{"formula": "polar orthorhombic (Pca21) Hf0.5Zr0.5O2 with In on 6.25% of the cation sites and Ta on 6.25% of the cation sites", "case": "stress-free, one quasi-random Hf14Zr14In2Ta2O64 cell, uniform polarization reversal with the polar and spacer layers swapping roles", "xc": "PBEsol", "remark": "not checked against measurements", "ΔE between final and initial polarization states, E_final − E_initial, with dopants kept on their original sites [meV per formula unit]": 0.5, "spontaneous polarisation along c, taken as half the switched charge [μC/cm2]": 54.1}
{"formula": "polar orthorhombic (Pca21) HfO2 with Al on 6.25% of the cation sites and compensating vacancies on 1.56% of the O sites", "case": "(001) epitaxial film, biaxial strain of 0%, alloy modelled by one Hf30Al2O63 SQS, spatially uniform switching via a tetragonal structure", "xc": "r2SCAN", "remark": "not checked against measurements; the tetragonal structure is distorted", "ΔE between final and initial polarization states, E_final − E_initial, with dopants kept on their original sites [meV per formula unit]": 36.6, "spontaneous polarisation along c, taken as half the switched charge [μC/cm2]": 42.6}
{"formula": "polar orthorhombic (Pca21) ZrO2 with Y on 6.25% of the cation sites and Ta on 6.25% of the cation sites", "case": "(001) film at 0% biaxial strain, one quasi-random Zr28Y2Ta2O64 cell, uniform polarization reversal through the tetragonal structure", "xc": "LDA", "remark": "not checked against measurements", "ΔE between final and initial polarization states, E_final − E_initial, with dopants kept on their original sites [meV per formula unit]": -3.6, "spontaneous polarisation along c, taken as half the switched charge [μC/cm2]": 55.7}
{"formula": "polar orthorhombic HfO2 whose cation sites are 3.12% Y and 3.12% Sc, with 1.56% of the O sites vacant to compensate", "case": "zero stress, single Hf30YScO63 SQS cell, homogeneous polarization switching with polar and spacer layers interchanged", "xc": "PBEsol", "remark": "not checked against measurements", "ΔE between final and initial polarization states, E_final − E_initial, with dopants kept on their original sites [meV per formula unit]": 17.5, "spontaneous polarisation along c, taken as half the switched charge [μC/cm2]": 50.8}
{"formula": "polar orthorhombic (Pca21) HfO2 with Be on 3.12% of the cation sites and compensating vacancies on 1.56% of the O sites", "case": "stress-free, one quasi-random Hf31BeO63 cell, uniform polarization reversal with the polar and spacer layers swapping roles", "xc": "r2SCAN", "remark": "not checked against measurements", "ΔE between final and initial polarization states, E_final − E_initial, with dopants kept on their original sites [meV per formula unit]": -2.3, "spontaneous polarisation along c, taken as half the switched charge [μC/cm2]": 45.7}
{"formula": "polar orthorhombic (Pca21) Hf0.5Zr0.5O2 with Al on 6.25% of the cation sites and compensating vacancies on 1.56% of the O sites", "case": "0% biaxially strained (001) film, disorder represented by a single Hf15Zr15Al2O63 SQS, concerted polarization flip, polar and spacer layers exchanging roles", "xc": "LDA", "remark": "not checked against measurements", "ΔE between final and initial polarization states, E_final − E_initial, with dopants kept on their original sites [meV per formula unit]": 24.9, "spontaneous polarisation along c, taken as half the switched charge [μC/cm2]": 45.6}
{"formula": "polar orthorhombic (Pca21) ZrO2 with La on 3.12% of the cation sites, Al on 3.12% of the cation sites and compensating vacancies on 1.56% of the O sites", "case": "stress-free, one quasi-random Zr30LaAlO63 cell, uniform polarization reversal with the polar and spacer layers swapping roles", "xc": "PBEsol", "remark": "not checked against measurements", "ΔE between final and initial polarization states, E_final − E_initial, with dopants kept on their original sites [meV per formula unit]": 15.0, "spontaneous polarisation along c, taken as half the switched charge [μC/cm2]": 47.8}
{"formula": "polar orthorhombic (Pca21) Hf0.5Zr0.5O2 with Cr on 6.25% of the cation sites and compensating vacancies on 1.56% of the O sites", "case": "zero stress, single Hf15Zr15Cr2O63 SQS cell, homogeneous polarization switching with polar and spacer layers interchanged", "xc": "PBEsol", "remark": "not checked against measurements", "ΔE between final and initial polarization states, E_final − E_initial, with dopants kept on their original sites [meV per formula unit]": 17.3, "spontaneous polarisation along c, taken as half the switched charge [μC/cm2]": 47.5}
{"formula": "cation-codoped polar orthorhombic ZrO2 containing Y (3.12% of cation sites) and Ta (3.12% of cation sites)", "case": "zero stress, single Zr30YTaO64 SQS cell, homogeneous polarization switching with polar and spacer layers interchanged", "xc": "LDA", "remark": "not checked against measurements", "ΔE between final and initial polarization states, E_final − E_initial, with dopants kept on their original sites [meV per formula unit]": -0.1, "spontaneous polarisation along c, taken as half the switched charge [μC/cm2]": 56.1}
{"formula": "polar orthorhombic (Pca21) Hf0.5Zr0.5O2 with Gd on 6.25% of the cation sites and compensating vacancies on 1.56% of the O sites", "case": "(001) epitaxial film, biaxial strain of +3%, alloy modelled by one Hf15Zr15Gd2O63 SQS, spatially uniform switching via a tetragonal structure", "xc": "LDA", "remark": "not checked against measurements; the tetragonal structure is no minimum here, so the path may pass by others", "ΔE between final and initial polarization states, E_final − E_initial, with dopants kept on their original sites [meV per formula unit]": 16.4, "spontaneous polarisation along c, taken as half the switched charge [μC/cm2]": 42.1}
{"formula": "polar orthorhombic (Pca21) HfO2 with Ce on 6.25% of the cation sites", "case": "(001) film at +2% biaxial strain, one quasi-random Hf30Ce2O64 cell, uniform polarization reversal through the tetragonal structure", "xc": "PBEsol", "remark": "not checked against measurements; the tetragonal structure is no minimum here, so the path may pass by others", "ΔE between final and initial polarization states, E_final − E_initial, with dopants kept on their original sites [meV per formula unit]": 2.9, "spontaneous polarisation along c, taken as half the switched charge [μC/cm2]": 44.8}
{"formula": "cation-codoped polar orthorhombic HfO2 containing Gd (6.25% of cation sites) and Nb (6.25% of cation sites)", "case": "fully relaxed, one Hf28Gd2Nb2O64 SQS, uniform switching through the tetragonal P4_2/nmc structure", "xc": "PBEsol", "remark": "not checked against measurements", "ΔE between final and initial polarization states, E_final − E_initial, with dopants kept on their original sites [meV per formula unit]": -3.5, "spontaneous polarisation along c, taken as half the switched charge [μC/cm2]": 53.9}
{"formula": "polar orthorhombic (Pca21) Hf0.5Zr0.5O2 with Be on 3.12% of the cation sites and compensating vacancies on 1.56% of the O sites", "case": "stress-free, one quasi-random Zr16Hf15BeO63 cell, uniform polarization reversal with the polar and spacer layers swapping roles", "xc": "PBEsol", "remark": "not checked against measurements", "ΔE between final and initial polarization states, E_final − E_initial, with dopants kept on their original sites [meV per formula unit]": 5.3, "spontaneous polarisation along c, taken as half the switched charge [μC/cm2]": 47.9}
{"formula": "polar orthorhombic (Pca21) ZrO2 with Sr on 3.12% of the cation sites and compensating vacancies on 1.56% of the O sites", "case": "(001) film at -2% biaxial strain, one quasi-random Zr31SrO63 cell, uniform polarization reversal with oxygen crossing the cation planes, through Pbcm", "xc": "LDA", "remark": "not checked against measurements", "ΔE between final and initial polarization states, E_final − E_initial, with dopants kept on their original sites [meV per formula unit]": -0.2, "spontaneous polarisation along c, taken as half the switched charge [μC/cm2]": 64.2}
{"formula": "6.25% Ge-substituted polar orthorhombic ZrO2 (Pca21) with layer-by-layer dopant filling of adjacent cation planes normal to b", "case": "stress: 0, cell: Zr30Ge2O64, polarization switching: homogeneous, path: via tetragonal", "xc": "r2SCAN+rVV10", "remark": "not checked against measurements", "ΔE between final and initial polarization states, E_final − E_initial, with dopants kept on their original sites [meV per formula unit]": 0.4, "spontaneous polarisation along c, taken as half the switched charge [μC/cm2]": 42.1}
{"formula": "polar orthorhombic ZrO2 with Ti substituting for 18.8% of the cations", "case": "zero stress, single Zr26Ti6O64 SQS cell, homogeneous polarization switching with polar and spacer layers interchanged", "xc": "r2SCAN+rVV10", "remark": "not checked against measurements", "ΔE between final and initial polarization states, E_final − E_initial, with dopants kept on their original sites [meV per formula unit]": -10.7, "spontaneous polarisation along c, taken as half the switched charge [μC/cm2]": 44.8}
{"formula": "polar orthorhombic HfO2 with Si substituting for 6.25% of the cations", "case": "-1% biaxially strained (111) film, disorder represented by a single Hf30Si2O64 SQS, concerted polarization flip, polar and spacer layers exchanging roles", "xc": "r2SCAN", "remark": "not checked against measurements", "ΔE between final and initial polarization states, E_final − E_initial, with dopants kept on their original sites [meV per formula unit]": 0.0, "spontaneous polarisation along c, taken as half the switched charge [μC/cm2]": 36.1}
{"formula": "polar orthorhombic (Pca21) Hf0.5Zr0.5O2 with La on 12.5% of the cation sites and Ta on 12.5% of the cation sites", "case": "stress-free, one quasi-random Hf12Zr12La4Ta4O64 cell, uniform polarization reversal with the polar and spacer layers swapping roles", "xc": "PBEsol", "remark": "not checked against measurements; the polar phase is strongly distorted", "ΔE between final and initial polarization states, E_final − E_initial, with dopants kept on their original sites [meV per formula unit]": -14.4, "spontaneous polarisation along c, taken as half the switched charge [μC/cm2]": 40.3}
{"formula": "polar orthorhombic (Pca21) HfO2 with Mg on 3.12% of the cation sites and compensating vacancies on 1.56% of the O sites", "case": "zero stress, single Hf31MgO63 SQS cell, homogeneous polarization switching with polar and spacer layers interchanged", "xc": "r2SCAN+rVV10", "remark": "not checked against measurements", "ΔE between final and initial polarization states, E_final − E_initial, with dopants kept on their original sites [meV per formula unit]": 17.5, "spontaneous polarisation along c, taken as half the switched charge [μC/cm2]": 51.0}
{"formula": "polar orthorhombic (Pca21) Hf0.5Zr0.5O2 with Ge on 3.12% of the cation sites", "case": "stress-free, one quasi-random Zr16Hf15GeO64 cell, uniform polarization reversal with the polar and spacer layers swapping roles", "xc": "r2SCAN", "remark": "not checked against measurements", "ΔE between final and initial polarization states, E_final − E_initial, with dopants kept on their original sites [meV per formula unit]": 0.1, "spontaneous polarisation along c, taken as half the switched charge [μC/cm2]": 47.6}
{"formula": "polar orthorhombic (Pca21) ZrO2 with Sc on 6.25% of the cation sites and compensating vacancies on 1.56% of the O sites", "case": "(001) epitaxial film, biaxial strain of +3%, alloy modelled by one Zr30Sc2O63 SQS, spatially uniform switching via a tetragonal structure", "xc": "r2SCAN+rVV10", "remark": "not checked against measurements; the tetragonal structure is no minimum here, so the path may pass by others", "ΔE between final and initial polarization states, E_final − E_initial, with dopants kept on their original sites [meV per formula unit]": 5.2, "spontaneous polarisation along c, taken as half the switched charge [μC/cm2]": 37.5}
{"formula": "HfO2 in the polar orthorhombic Pca2_1 structure doped with Sn at 3.12% of cation sites and containing uncompensated O vacancies at 3.12% of O sites", "case": "fully relaxed, one Hf31SnO62 SQS, uniform switching through the tetragonal P4_2/nmc structure", "xc": "r2SCAN", "remark": "not checked against measurements", "ΔE between final and initial polarization states, E_final − E_initial, with dopants kept on their original sites [meV per formula unit]": 0.1, "spontaneous polarisation along c, taken as half the switched charge [μC/cm2]": 48.1}
{"formula": "polar orthorhombic (Pca21) Hf0.5Zr0.5O2 with Ge on 9.38% of the cation sites", "case": "stress-free, one quasi-random Zr15Hf14Ge3O64 cell, uniform polarization reversal with the polar and spacer layers swapping roles", "xc": "r2SCAN+rVV10", "remark": "not checked against measurements", "ΔE between final and initial polarization states, E_final − E_initial, with dopants kept on their original sites [meV per formula unit]": -0.7, "spontaneous polarisation along c, taken as half the switched charge [μC/cm2]": 38.9}
{"formula": "polar orthorhombic (Pca21) Hf0.5Zr0.5O2 with Mn on 3.12% of the cation sites and compensating vacancies on 1.56% of the O sites", "case": "zero stress, single Zr16Hf15MnO63 SQS cell, homogeneous polarization switching with polar and spacer layers interchanged", "xc": "PBEsol", "remark": "not checked against measurements", "ΔE between final and initial polarization states, E_final − E_initial, with dopants kept on their original sites [meV per formula unit]": 16.8, "spontaneous polarisation along c, taken as half the switched charge [μC/cm2]": 51.3}
{"formula": "polar orthorhombic (Pca21) HfO2 with Mg on 3.12% of the cation sites and compensating vacancies on 1.56% of the O sites", "case": "0% biaxially strained (111) film, disorder represented by a single Hf31MgO63 SQS, concerted polarization flip, polar and spacer layers exchanging roles", "xc": "PBEsol", "remark": "not checked against measurements", "ΔE between final and initial polarization states, E_final − E_initial, with dopants kept on their original sites [meV per formula unit]": 18.6, "spontaneous polarisation along c, taken as half the switched charge [μC/cm2]": 51.3}
{"formula": "polar orthorhombic (Pca21) ZrO2 with Fe on 18.8% of the cation sites and compensating vacancies on 4.69% of the O sites", "case": "fully relaxed, one Zr26Fe6O61 SQS, uniform switching through the tetragonal P4_2/nmc structure", "xc": "r2SCAN", "remark": "not checked against measurements; includes an atom's hop to another site; an electronic state is unsure", "ΔE between final and initial polarization states, E_final − E_initial, with dopants kept on their original sites [meV per formula unit]": -23.0, "spontaneous polarisation along c, taken as half the switched charge [μC/cm2]": 34.5}
{"formula": "ZrO2 in the polar orthorhombic phase (space group Pca2_1, No. 29) with uncompensated V_O on 3.12% of O sites", "case": "Zr32O62 cell, zero applied stress, homogeneous P reversal with polar → spacer and spacer → polar layer transformation", "xc": "r2SCAN+rVV10", "remark": "not checked against measurements; an electronic state is unsure; a structure wasn't relaxed in its final electronic state", "ΔE between final and initial polarization states, E_final − E_initial, with dopants kept on their original sites [meV per formula unit]": 13.9}
{"formula": "polar orthorhombic (Pca21) Hf0.5Zr0.5O2 with B on 12.5% of the cation sites and compensating vacancies on 3.12% of the O sites", "case": "stress-free, single Hf14Zr14B4O62 special quasirandom structure, collective polarization reversal through the Pbcm intermediate with oxygen crossing the cation planes", "xc": "PBEsol", "remark": "not checked against measurements", "ΔE between final and initial polarization states, E_final − E_initial, with dopants kept on their original sites [meV per formula unit]": -6.0, "spontaneous polarisation along c, taken as half the switched charge [μC/cm2]": 79.0}
{"formula": "polar orthorhombic (Pca21) ZrO2 with Mg on 9.38% of the cation sites and compensating vacancies on 4.69% of the O sites", "case": "stress-free, one quasi-random Zr29Mg3O61 cell, uniform polarization reversal through the tetragonal structure", "xc": "r2SCAN+rVV10", "remark": "not checked against measurements; a more distorted form of the stress-free polar phase is lower", "ΔE between final and initial polarization states, E_final − E_initial, with dopants kept on their original sites [meV per formula unit]": 13.8, "spontaneous polarisation along c, taken as half the switched charge [μC/cm2]": 39.3}
{"formula": "polar orthorhombic ZrO2 whose cation sites are 12.5% Y and 6.25% Ce, with 3.12% of the O sites vacant to compensate", "case": "fully relaxed, one Zr26Y4Ce2O62 SQS, uniform switching through the tetragonal P4_2/nmc structure", "xc": "r2SCAN+rVV10", "remark": "not checked against measurements; the polar phase is strongly distorted; includes an atom's hop to another site", "ΔE between final and initial polarization states, E_final − E_initial, with dopants kept on their original sites [meV per formula unit]": 5.8, "spontaneous polarisation along c, taken as half the switched charge [μC/cm2]": 29.5}
{"formula": "polar orthorhombic (Pca21) HfO2 with Ni on 9.38% of the cation sites and compensating vacancies on 4.69% of the O sites", "case": "stress-free, one quasi-random Hf29Ni3O61 cell, uniform polarization reversal through the tetragonal structure", "xc": "r2SCAN", "remark": "not checked against measurements; an electronic state is unsure", "ΔE between final and initial polarization states, E_final − E_initial, with dopants kept on their original sites [meV per formula unit]": 29.5, "spontaneous polarisation along c, taken as half the switched charge [μC/cm2]": 42.6}
{"formula": "polar orthorhombic (Pca21) Hf0.5Zr0.5O2 with La on 6.25% of the cation sites and compensating vacancies on 1.56% of the O sites", "case": "0% biaxially strained (111) film, disorder represented by a single Hf15Zr15La2O63 SQS, concerted polarization flip, polar and spacer layers exchanging roles", "xc": "LDA", "remark": "not checked against measurements", "ΔE between final and initial polarization states, E_final − E_initial, with dopants kept on their original sites [meV per formula unit]": 29.4, "spontaneous polarisation along c, taken as half the switched charge [μC/cm2]": 49.3}